Computed values

## ReO2 (Pbcn, orthorhombic)
r²SCAN+rVV10 results
magnetic moment: 0.00 μB per atom

## Ga4O3 (Pca21)
DFT (r2SCAN) results
magnetic moment: 0.00 μB per atom

## Mg2FeH6 (Fm-3m, cubic)
DFT (r2SCAN) results
magnetic moment: 0.00 μB per atom

## Y3CuAs2O2 (P63mc, hexagonal)
r²SCAN+rVV10 results
magnetic moment: 0.00 μB per atom

## PdPtZn2 (I4/mmm, tetragonal)
DFT (r2SCAN) results
magnetic moment: 0.00 μB per atom

## YMnGa (P4/nmm)
DFT (r2SCAN) results
magnetic moment: 0.00 μB per atom

## IrMo3O12 (P1, triclinic)
r²SCAN+U results
magnetic moment: 0.00 μB per atom

## Y2CoTi2N5 (Immm, orthorhombic)
DFT (r2SCAN) results
magnetic moment: 0.00 μB per atom